{"formula": "hafnium on the silicon site near the Si₄O₅N₂/silicon(001) interface", "case": "1.7 Å into the amorphous Si4O5N2 from interface 2, at a site bonded to 1 N + 3 O, Fermi level at the VBM of Si, against hcp Hf and Si", "xc": "r2SCAN", "remark": "one site in one model; not checked against measurements", "E^f (q = 0) [eV]": -0.18}
{"formula": "diamond cubic Si", "case": "S at a substitutional site (SSi), charge-neutral", "xc": "PBEsol (partly with r2SCAN force constants) + T-matrix and Boltzmann transport", "remark": "the same calculation in r2SCAN missed its lab check; rough, as its electronic state depends on the k-points; the force constants are rough; sensitive to a small gap between the defect's levels", "critical defect density nc for a 10% loss of lattice thermal conductivity (LTC) at 300 K [per cm³]": 3.6e+18, "critical defect density nc for a 50% loss of lattice thermal conductivity (LTC) at 300 K [per cm³]": 6.3e+19}
{"formula": "(101) face of α-cristobalite (SiO₂) bearing 4.9 single silanols (≡Si–OH) per square nanometre", "case": "reaction O-BEt2* + NH3 → O-BEt(NH2)* + C2H6 (co-reactant's ligand exchange; following O-H* + BEt3 → O-BEt2* + C2H6; the grafted B is bonded to one O of the surface), simulation cell of area 1.63 nm²", "xc": "r2SCAN+rVV10", "saddle-point distance R(B···N) of the bond formed in the reaction [angstrom]": 1.59, "saddle-point distance R(H···O) of the bond formed in the reaction [angstrom]": 1.65, "saddle-point distance R(H···C) of the bond formed in the reaction [angstrom]": 1.25, "saddle-point distance R(N···H) of the bond broken in the reaction [angstrom]": 1.05, "saddle-point distance R(O···H) of the bond broken in the reaction [angstrom]": 1.43, "saddle-point distance R(B···C) of the bond broken in the reaction [angstrom]": 1.88}
{"formula": "amorphous InGaZnO_x (In/Ga/Zn molar ratio 1/3/6)", "case": "O atom (bonded to 1 Ga and 2 Zn; 3.12 Å from the defect) at an O vacancy with one H 4.2 Å away (charge -1; as H on metal; the missing O was bonded to 1 Ga and 3 Zn; the metals nearest to the vacant site are Zn at 1.4 Å, Zn at 1.4 Å, Zn at 1.6 Å, Zn at 3.4 Å and Zn at 3.4 Å)", "xc": "LAK on r2SCAN geometries", "remark": "such values missed their lab check; a learned potential made the glass; metals trap two of the electrons, and in HSE06 such forms are almost never as stable as charge +1", "C_Q(¹⁷O) [MHz]": 4.52}
{"formula": "short-circuited W(110)/HfO₂(001)/W(110) capacitor with a polar Pca2_1 film", "case": "8 cation planes thick, bcc W strained to fit the film, abrupt single-domain model, polarization counted from cubic fluorite, with 1 O removed for each outermost cation at its top interface", "xc": "TASK on r2SCAN+rVV10 geometries", "remark": "not checked against measurements; such voltages were far off in lab checks, mostly with the wrong sign", "built-in voltage Vbi (top minus bottom electron barrier, D = 0) [V]": -0.96}
{"formula": "wurtzite AlN", "case": "Pd replacing Al (PdAl), charge state -3, free-carrier scattering neglected, defect concentration 1 × 10²⁰ cm⁻³, directionally averaged", "xc": "PBEsol (partly with r2SCAN force constants) + T-matrix and Boltzmann transport", "remark": "the same calculation in r2SCAN missed its lab check on dopants that give free carriers; the defect's scattering is probably a little low; from a small supercell, whose images affect the defect strongly; rough, as an atom is too loosely held to be harmonic", "lattice thermal conductivity κL at 300 K for a boundary mean free path of 20 nm [W m⁻¹ K⁻¹]": 23.4, "lattice thermal conductivity κL at 300 K for a boundary mean free path of 100 nm [W m⁻¹ K⁻¹]": 42.8, "lattice thermal conductivity κL at 300 K for a boundary mean free path of 1000 nm [W m⁻¹ K⁻¹]": 65.7}
{"formula": "AlN:Ca,Hf (8.33 and 8.33 cat%, respectively), layered hexagonal structure with the layers fixed flat", "case": "wz (0001) in-plane lattice, ε∥ = +3%, 1 SQS, Al₄₀Ca₄Hf₄N₄₈", "xc": "r2SCAN", "remark": "not checked against measurements", "total energy difference with respect to the wurtzite-phase film [meV per formula unit]": 187.6}
{"formula": "NiCl₂ adsorbed on Si-terminated NiSi₂(111) precovered with 8.7 Cl per nm²", "case": "A = 1.15 nm²", "xc": "optB88-vdW//rev-vdW-DF2", "remark": "the same calculation in rev-vdW-DF2 missed its lab check on clean surfaces; the surface itself rearranges", "adsorption energy (negative values indicate binding) [eV]": -0.82}
{"formula": "the reaction Cu(hfac)2(g) + 16 O3(g) + 5 H2(g) → Cu(s) + 10 CO2(g) + 16 O2(g) + 12 HF(g)", "case": "hfac: hexafluoroacetylacetonate", "xc": "optB88-vdW//rev-vdW-DF2", "remark": "this method missed its lab check, putting depositions too far uphill", "electronic energy of reaction [eV]": -61.20, "free energy change of the reaction at 200 °C, 1 bar of each gas [eV]": -72.15, "free energy change of the reaction at 300 °C, 1 bar of each gas [eV]": -74.56, "free energy change of the reaction at 400 °C, 1 bar of each gas [eV]": -76.94}
{"formula": "ZrC", "sg": "Fm3̄m", "case": "Ir replacing C (IrC)", "xc": "r2SCAN", "Bader charge on Ir [e]": -1.65, "μ(Ir) [μB]": 0, "trace of the relaxation volume tensor [Å3]": 16.4, "shortest Ir-Zr interatomic distance [angstrom]": 2.53}
{"formula": "amorphous InGaZnO_x (In/Ga/Zn molar ratio 2/1/3)", "case": "O atom (bonded to 1 In and 3 Zn at 1.95 to 2.16 Å), undefected host, quenched structure no. 5", "xc": "r2SCAN with semicore states", "remark": "such values missed their lab check; a learned potential made the glass", "C_Q(¹⁷O) [MHz]": 2.43}
{"formula": "reaction cyclo[CCCHCHCHCH]* → cyclo[CCCCHCHCH]* + H* on Si-terminated tetragonal WSi2(112) precovered with 14.5 Si per nm²", "case": "A = 1.24 nm²", "xc": "harmonic transition-state theory on optB88-vdW//rev-vdW-DF2", "remark": "the same calculation in rev-vdW-DF2 missed its lab check on clean surfaces' barriers; the surface itself rearranges; an adsorbed state may be short-lived; the barrier may be far too high, as the path may not begin at the reactant's lowest pose; the search may have missed a lower arrangement of the layer", "log10 of the forward rate constant in s⁻¹ at 200 °C": -11.5, "log10 of the forward rate constant in s⁻¹ at 300 °C": -7.3, "log10 of the forward rate constant in s⁻¹ at 400 °C": -4.3}
{"formula": "amorphous InGaZnO_x (In/Ga/Zn molar ratio 3/1/1)", "case": "O atom (bonded to 2 In and 1 Ga; 2.63 Å from the defect) at an O vacancy holding two H (charge 0; as two H on metals; the missing O was bonded to 3 In and 1 Zn; nearest metals In at 2.1 Å, In at 2.1 Å, Zn at 2.3 Å, In at 2.5 Å and Zn at 2.9 Å)", "xc": "LAK on r2SCAN geometries", "remark": "such values missed their lab check; a learned potential made the glass; the sign means little, as η is near 1", "C_Q(¹⁷O) [MHz]": 4.16}
{"formula": "hydroxylated anatase TiO₂(001), with 4.7 terminal OH per nm², after replacing 4.7 OH per nm² by Cl", "case": "removal of one surface atom as TiCl4(g), cell area 1.28 nm²", "xc": "RPBE//r2SCAN+rVV10", "remark": "not checked against measurements; an upper bound", "ΔE_removal at the most favorable site found, with any ligands drawn from the surface [eV]": 3.16}
{"formula": "cubic SrTiO3", "sg": "Pm-3m", "case": "interstitial Ag", "xc": "DD-RSH-CAM", "remark": "a further charge may be stable; a lower state may be missing; this method missed its lab check", "most positive thermodynamically stable charge state [e]": 3, "lowest value of q among the stable charge states [e]": 0.00}
{"formula": "single C atom on free-standing monolayer 1H-MoS₂ with two S vacancies, one per face, as close together as possible", "xc": "r2SCAN+rVV10", "remark": "r2SCAN+rVV10 missed the one such barrier measured", "saddle-point energy for passage through the sheet relative to the isolated atom [eV]": -7.55}